Calculated properties

formula, space group, functional, result
Fe2Ir, "I4/mmm, tetragonal", r²SCAN, FM stabilisation energy with both spin configurations on a common structure 63.5 meV per magnetic atom; change in E_AFM − EFM per 1% volume expansion 0.99 meV per magnetic atom; relative volume excess of the ferromagnetic state over the antiparallel spin state 0.56 %; ratio of local moment magnitudes in the ferromagnetic state to those in the antiferromagnetic state 1.15
Zr3Fe, "C2/m, monoclinic", r²SCAN, FM stabilisation energy with both spin configurations on a common structure -22.1 meV per magnetic atom; change in E_AFM − EFM per 1% volume expansion -0.98 meV per magnetic atom; ratio of local moment magnitudes in the ferromagnetic state to those in the antiferromagnetic state 0.94; relative volume excess of the ferromagnetic state over the antiparallel spin state -0.20 %